Simulation summary

PET-OMAD-S (machine-learned potential) gives AuGa2AlAs4 (I-42m) a formation enthalpy of -0.1 eV/atom.
DFT (PBEsol) gives Sn₂Zr₃Sc (P4̄m2) a formation enthalpy of -0.5 eV/atom.
MS0 predicts that VTaN₂ (P6̄) has a formation enthalpy of -1.1 eV/atom.
vdW-DF2 gives ZnCdOS (Cc) a formation enthalpy of -1.2 eV/atom.
SCAN+rVV10 predicts that Ag2CuAsS4 (I-42m) has a formation enthalpy of -0.2 eV/atom.
r2SCAN meta-GGA gives ordered RbVBr₁.₅Cl₁.₅ (Pm) (remark: not the ground state) a formation enthalpy of -1.8 eV/atom.
DFT-LDA gives ordered Hg₀.₂Zn₀.₈S₀.₂Se₀.₈ (R3m) (remark: doubtful: it includes the strain energy of another functional's geometry) a formation enthalpy of -0.6 eV/atom.
r2SCAN meta-GGA predicts that Ti₃CN₂ (P3̄m1) has a formation enthalpy of -1.7 eV/atom.
SevenNet-0 (machine-learned potential) gives NiPtGeSi (Pmc2₁) a formation enthalpy of -0.5 eV/atom.
SevenNet-0 (machine-learned potential) gives PtCaGe (Imm2) a formation enthalpy of -0.9 eV/atom.
SevenNet-0 (machine-learned potential) predicts that Sn₂ZnLa (P4/nmm) has a formation enthalpy of -0.6 eV/atom.
MACE-MPA-0 (machine-learned potential) gives SnAu₄Sb (P4mm) a formation enthalpy of -0.1 eV/atom.
DFT-LDA predicts that Al₂Co (Fm3̄m) has a formation enthalpy of -0.3 eV/atom.
MS1 predicts that YLaPdCu (F-43m) has a formation enthalpy of -0.5 eV/atom.
rVV10 gives Pt₂SnTiSe₈ (P2/m) a formation enthalpy of -0.5 eV/atom.
DFT (PBEsol) gives ordered Sn₀.₂₅Ge₀.₅Si₀.₂₅O₂ (P2/m) a formation enthalpy of -1.9 eV/atom.